| compound | system | method | remark | ΔE_ads for the molecularly adsorbed state (negative = stable) [eV] |
|---|---|---|---|---|
| bare (100) face of TiN | MoCl5 adsorbed on a full inhibitor layer of butylamine (bound by BuNH2 → C4H10N* + ½ H2; 5.6 per nm²), slab cell with a surface area of 1.78 nm² | rev-vdW-DF2//r2SCAN+rVV10 | not checked against measurements; the adsorbed precursor is ionized, so this holds only at about one per cell | -1.22 |
| bare W(110) surface | pentakis(dimethylamido)tantalum adsorbed on a full inhibitor layer of aniline (bound by aniline → C6H6N* + ½ H2; 2.0 per nm²), slab cell with a surface area of 1.48 nm² | optB88-vdW//r2SCAN+rVV10 | not checked against measurements | -1.27 |
| amorphous SiO2 with 4.1 OH per nm² | WCl5 adsorbed on a full inhibitor layer of acetic acid (bound by AcOH + OH* → C2H3O2* + H2O; 3.4 per nm²), 1.45 nm² cell | optB88-vdW//r2SCAN+rVV10 | not checked against measurements; one patch of a glass that a learned potential made; the slab has a lower form | -1.33 |
| amorphous HfO₂ with 6.7×10¹⁴ OH/cm² | HfCl4 adsorbed on a full inhibitor layer of butylamine (bound by BuNH2 + OH* → C4H10N* + H2O; 4.2 per nm²), slab cell with a surface area of 1.19 nm² | r2SCAN+rVV10 | not checked against measurements; it binds more strongly between the inhibitors; one patch of a glass that a learned potential made | -0.78 |
| bare Ru(0001) surface | tricarbonyl(trimethylenemethane)ruthenium adsorbed on a full inhibitor layer of ethanethiol (bound by EtSH → C2H5S* + ½ H2; 6.3 per nm²), less one molecule per cell,, slab cell with a surface area of 1.57 nm² | r2SCAN+rVV10 | not checked against measurements | -0.52 |
| amorphous Si3N4 with 4.3 NH2 and 4.3 NH per nm² | dicarbonyl(methylcyclopentadienyl)(nitrosyl)molybdenum adsorbed on a full inhibitor layer of acetic acid (bound by AcOH + NH2* → C2H3O2* + NH3; 4.3 per nm²), less one molecule per cell,, 1.16 nm² cell | r2SCAN+rVV10 | not checked against measurements; one patch of a glass that a learned potential made; the slab has a lower form | -0.86 |
| bare amorphous Al₂O₃ surface | bis(ethylcyclopentadienyl)ruthenium adsorbed, slab cell with a surface area of 1.11 nm² | rev-vdW-DF2//r2SCAN+rVV10 | this method missed its lab check on desorption; includes a rearrangement of the surface; one patch of a glass that a learned potential made | -1.55 |